Simulation summary

Compound & Space group & System & Theory & Result & observed \\
\hline
RaPdP & P21/c & - & GGA-PBEsol & theoretical density 7.87 g/cm^3 & - \\
Ca12MgO13 & R-3 & - & r2SCAN+rVV10 & theoretical density 3.42 g/cm^3; decomposition energy ΔE_d (compound minus competing phases) 28 meV per atom; cohesive energy 5.75 eV atom⁻¹ & - \\
Ba2ThAs2 & P-3m1 & - & GGA-PBEsol & theoretical density 5.80 g/cm^3; DOS(E_F) 0.57 per eV per atom & - \\
Pr2Ni3Ge5 & Ibam & - & r²SCAN & theoretical density 7.89 g/cm^3; decomposition energy ΔE_d (compound minus competing phases) 12 meV per atom; DOS(E_F) 0.30 per eV per atom & - \\
Be4P6N12Se & I-43m & - & r²SCAN & theoretical density 3.22 g/cm^3; cohesive energy 5.03 eV atom⁻¹ & - \\
Au3PO4 & C2/c & - & r²SCAN & theoretical density 8.93 g/cm^3; decomposition energy ΔE_d (compound minus competing phases) 187 meV per atom; cohesive energy 4.02 eV atom⁻¹ & - \\
lutetium thiophosphate & P-1 & - & r2SCAN+rVV10 & theoretical density 4.03 g/cm^3; decomposition energy ΔE_d (compound minus competing phases) -70 meV per atom; cohesive energy 4.57 eV atom⁻¹ & - \\
CrBe3 & Pm-3m & - & GGA-PBE & theoretical density 3.74 g/cm^3; decomposition energy ΔE_d (compound minus competing phases) 50 meV per atom; cohesive energy 3.95 eV atom⁻¹; DOS(E_F) 0.25 per eV per atom & - \\
Ca3AlN3 & P63/m & - & r²SCAN & theoretical density 2.81 g/cm^3; cohesive energy 4.60 eV atom⁻¹ & Ca3AlN3 (monoclinic, P21/c): density = 2.993 g/cm³ (single crystal, calculated from X-ray cell) \\
Ca2YPt & Pnma & - & GGA-PBE & theoretical density 5.05 g/cm^3; decomposition energy ΔE_d (compound minus competing phases) 55 meV per atom; cohesive energy 3.99 eV atom⁻¹; DOS(E_F) 1.11 per eV per atom & - \\
GdIr5 & P6/mmm & - & r²SCAN & theoretical density 17.91 g/cm^3; decomposition energy ΔE_d (compound minus competing phases) 125 meV per atom; cohesive energy 6.90 eV atom⁻¹; DOS(E_F) 1.22 per eV per atom & - \\
VNi6Al & Fm-3m & - & r²SCAN & theoretical density 8.21 g/cm^3; decomposition energy ΔE_d (compound minus competing phases) 32 meV per atom; cohesive energy 4.84 eV atom⁻¹; DOS(E_F) 0.39 per eV per atom & - \\
TlPb2O2Br3 & C2/m & - & optB86b-vdW & theoretical density 7.37 g/cm^3; decomposition energy ΔE_d (compound minus competing phases) 11 meV per atom & - \\
KBa2NbO5 & I4/mcm & - & r²SCAN & theoretical density 4.82 g/cm^3; decomposition energy ΔE_d (compound minus competing phases) 94 meV per atom; cohesive energy 5.62 eV atom⁻¹ & - \\
TlCuO & I-4m2 & - & r2SCAN+rVV10 & theoretical density 8.63 g/cm^3; decomposition energy ΔE_d (compound minus competing phases) 30 meV per atom; cohesive energy 3.69 eV atom⁻¹ & - \\
La3Pd4 & R-3 & - & r2SCAN+rVV10 & theoretical density 8.66 g/cm^3; decomposition energy ΔE_d (compound minus competing phases) 6 meV per atom; cohesive energy 5.19 eV atom⁻¹; DOS(E_F) 0.59 per eV per atom & - \\
Tl2Ca3O6 & C2/m & - & r²SCAN & theoretical density 6.31 g/cm^3; decomposition energy ΔE_d (compound minus competing phases) 48 meV per atom; cohesive energy 4.58 eV atom⁻¹ & - \\
TiGeSi & Fdd2 & - & r²SCAN & theoretical density 5.53 g/cm^3; decomposition energy ΔE_d (compound minus competing phases) 97 meV per atom; cohesive energy 4.84 eV atom⁻¹; DOS(E_F) 0.35 per eV per atom & - \\
CsAu3Sn4 & P-3m1 & - & r²SCAN & theoretical density 8.70 g/cm^3; cohesive energy 3.18 eV atom⁻¹; DOS(E_F) 0.363 per eV per atom & - \\
Tb5Ni2In & I4/mcm & - & r²SCAN & theoretical density 8.64 g/cm^3; decomposition energy ΔE_d (compound minus competing phases) 30 meV per atom; DOS(E_F) 0.93 per eV per atom & - \\
Ca2Ru2Al & Cmce & - & r²SCAN & theoretical density 4.87 g/cm^3; decomposition energy ΔE_d (compound minus competing phases) 92 meV per atom; cohesive energy 4.26 eV atom⁻¹; DOS(E_F) 0.59 per eV per atom & - \\
ScNbO4 & P21/c & no spin & r²SCAN & theoretical density 4.70 g/cm^3; cohesive energy 6.96 eV atom⁻¹ & - \\
ScHfSb & Cmcm & - & r2SCAN+rVV10 & theoretical density 8.10 g/cm^3; decomposition energy ΔE_d (compound minus competing phases) 6 meV per atom; cohesive energy 5.34 eV atom⁻¹; DOS(E_F) 0.56 per eV per atom & - \\
Cs3ZnH5 & I4/mcm & - & r²SCAN & theoretical density 3.75 g/cm^3; decomposition energy ΔE_d (compound minus competing phases) 0 meV per atom; cohesive energy 2.01 eV atom⁻¹ & - \\
Ca5Pd2Ge & Cmcm & - & r²SCAN & theoretical density 3.78 g/cm^3; decomposition energy ΔE_d (compound minus competing phases) 94 meV per atom; cohesive energy 3.38 eV atom⁻¹; DOS(E_F) 0.55 per eV per atom & - \\
CsSiN2H & Cm & - & r2SCAN+rVV10 & theoretical density 3.94 g/cm^3; decomposition energy ΔE_d (compound minus competing phases) 17 meV per atom; cohesive energy 4.32 eV atom⁻¹ & - \\
CsPt2P2 & I4/mmm & - & GGA-PBE & theoretical density 7.70 g/cm^3; decomposition energy ΔE_d (compound minus competing phases) 21 meV per atom; cohesive energy 4.26 eV atom⁻¹; DOS(E_F) 0.43 per eV per atom & - \\
Sr3Y5Pt8 & Pm-3m & - & r²SCAN & theoretical density 10.63 g/cm^3; decomposition energy ΔE_d (compound minus competing phases) 116 meV per atom; cohesive energy 5.53 eV atom⁻¹; DOS(E_F) 0.45 per eV per atom & - \\
Cu3CdGaS4 & Fmm2 & - & r²SCAN & theoretical density 4.96 g/cm^3; cohesive energy 3.52 eV atom⁻¹ & - \\
Ra2BaTiO5 & P4/mmm & - & r²SCAN & theoretical density 7.56 g/cm^3; decomposition energy ΔE_d (compound minus competing phases) 47 meV per atom; cohesive energy 5.70 eV atom⁻¹ & - \\
Ti2WB6 & C2/m & - & r²SCAN & theoretical density 7.46 g/cm^3; decomposition energy ΔE_d (compound minus competing phases) 49 meV per atom; cohesive energy 6.85 eV atom⁻¹; DOS(E_F) 0.27 per eV per atom & - \\
Pb2O(SO4) & C2/m & - & r²SCAN & theoretical density 6.95 g/cm^3; decomposition energy ΔE_d (compound minus competing phases) -13 meV per atom; cohesive energy 4.37 eV atom⁻¹ & density = 6.92 g/cm³ (lanarkite, given as specific gravity) \\